chalcopyrite-type silver iron sulfide (101), terminated by half a plane of S over Fe by r²SCAN -> surface formation energy 0.87 J m-2
CsSbF4 (Pbam), (110) surface, ending in Cs over F, from the bulk band edges by HSE06 -> electron affinity (EA) 0.72 eV
pyrochlore-type lanthanum zirconate, La vacancy, under the most favorable growth conditions for the defect by r²SCAN with HSE06 band edges -> formation energy in the +3 charge state with the Fermi level at the valence band maximum 3.13 eV, formation energy in the +2 charge state with the Fermi level at the valence band maximum 3.51 eV, formation energy in the 0 charge state with the Fermi level at the valence band maximum 5.56 eV, formation energy in the -3 charge state with the Fermi level at the valence band maximum 8.81 eV
CdMgO₂ (R3m), Al atom occupying a Mg lattice site by HSE06 -> (+/0) defect level above the top of the valence band 2.11 eV, (+/0) defect level below the bottom of the conduction band 0.06 eV
Ba2IrPtIn4 (Amm2), (001) surface, ending in half a plane of Ba over Ba, 2 In and Ir by r²SCAN -> WF 1.98 eV
MoO(HSO4)(SO4) (P21/c) by r²SCAN+U+rVV10 -> energy cost of exfoliation per unit area (ΔE_exf) 19.4 meV/Å^2, E_exfol/atom 28 meV atom⁻¹, single-layer ionization energy (IE) 8.70 eV, monolayer electron affinity 5.43 eV
CuPdLa₂ (100) (Amm2), terminated by LaPd over LaCu by r²SCAN -> WF 3.00 eV
Cu2InGaO4 (P-3m1), In vacancy, in the growth that favours it most by r²SCAN with HSE06 band edges (remark: further charges may be stable) -> formation energy in the -2 charge state with the Fermi level at the valence band maximum 5.28 eV, formation energy in the -3 charge state with the Fermi level at the valence band maximum 6.42 eV
wurtzite ZnO (P63mc), Ga on Zn's site next to Na on Zn's site by r²SCAN (remark: a level of Na_Zn may be missing) -> association energy (positive if bound) for (Ga_Zn–Na_Zn)[0] formed from Ga_Zn[+] + Na_Zn[-] 0.54 eV
ilmenite lithium niobate, H interstitial by DD-RSH-CAM -> (+/0) defect level above the top of the valence band 5.16 eV, (+/0) defect level below the bottom of the conduction band 1.68 eV, (0/-) defect level above the top of the valence band 5.24 eV, (0/-) defect level below the bottom of the conduction band 1.61 eV
ScBa₂O₃F (I4mm), N atom occupying an O lattice site, at (0, 0, 0.48), Wyckoff 2a by DD-RSH-CAM -> (+/0) defect level above the top of the valence band 2.54 eV, (+/0) defect level below the bottom of the conduction band 3.96 eV, (0/-) defect level above the top of the valence band 3.64 eV, (0/-) defect level below the bottom of the conduction band 2.86 eV
Al2BiSb (I-42d), (101) surface, ending in half a plane of Al over Bi by r²SCAN+rVV10 -> energy of filled surface states above the top of the valence band 0.55 eV, depth of empty surface states below the conduction band minimum 0.32 eV, direction-averaged surface stress (tensile positive) 0.6 N/m
cubic Laves phase Rh₂Y (111), terminated by half a plane of Rh over Y by r²SCAN -> WF 2.96 eV
AlAgSiSe₄ (I4̄), Si vacancy by HSE06 (remark: further charges may be stable) -> (-/2-) defect level above the top of the valence band 1.95 eV, (-/2-) defect level below the bottom of the conduction band 0.99 eV, (2-/3-) defect level above the top of the valence band 2.15 eV, (2-/3-) defect level below the bottom of the conduction band 0.79 eV, (3-/4-) defect level above the top of the valence band 2.62 eV, (3-/4-) defect level below the bottom of the conduction band 0.32 eV
Ti3P-type La₃Ge (001) (P4₂/n), terminated by La (out of LaGe) over Ge by r²SCAN -> WF 2.89 eV
ruthenium (Ru), migration of the Ti_Ru–V_Ru pair by r²SCAN -> migration barrier for 3D percolation 2.27 eV, highest TS energy among impurity hops 0.68 eV, diffusion activation energy 5.05 eV, single-vacancy formation energy 2.89 eV, solute-vacancy binding energy (positive = attractive) 0.11 eV